O vacancy with added F near the amorphous SiO2/amorphous InGaZnO4 interface (5.6 Å from interface 1 on the amorphous SiO2 side) was studied in HISS (remark: one site in one model; not checked against measurements), where its F binding energy at fixed charge state q = +1 (free-atom reference, positive = bound) equals 7.08 eV, its binding energy E_b referenced to an isolated F atom, positive for a bound state, for the Fermi level at the valence band maximum of amorphous InGaZnO4 equals 3.11 eV, its dissociation energy for release of a free F atom, E_F at midgap of a-InGaZnO4 equals 4.89 eV and its energy released on binding a free F atom, with the Fermi level at the conduction-band minimum of amorphous InGaZnO4 equals 6.67 eV.
Within HSE, Al replacing Ga, plus added F, near the interface of an amorphous Al2O3 layer on amorphous InGaZnO4 (2.2 Å from interface 1 on the amorphous InGaZnO4 side) (remark: one site in one model; includes a wider rearrangement of the stack; not checked against measurements) is found to have a F binding energy at fixed charge state q = +1 (free-atom reference, positive = bound) of 2.44 eV and a binding energy E_b referenced to an isolated F atom, positive for a bound state, for the Fermi level at the valence band maximum of amorphous InGaZnO4 of 0.55 eV.
Within HISS, O vacancy with added F near the amorphous Al2O3/amorphous In3GaZn2O8 interface (1.3 Å from interface 1 on the amorphous Al2O3 side) (remark: one site in one model; not checked against measurements) is found to have a F binding energy at fixed charge state q = +1 (free-atom reference, positive = bound) of 7.29 eV.
an O vacancy with added F near the interface of amorphous HfO2 on amorphous InGaZn4O7 (2.7 Å into the amorphous InGaZn4O7 from interface 1) was studied in HSE (remark: one site in one model; includes a wider rearrangement of the stack; a lower structure may be missing; not checked against measurements), where its binding energy E_b referenced to an isolated F atom, positive for a bound state, for the Fermi level at the valence band maximum of amorphous InGaZn4O7 equals 2.01 eV, its dissociation energy for release of a free F atom, E_F at midgap of a-InGaZn4O7 equals 3.25 eV and its energy released on binding a free F atom, with the Fermi level at the conduction-band minimum of amorphous InGaZn4O7 equals 4.49 eV.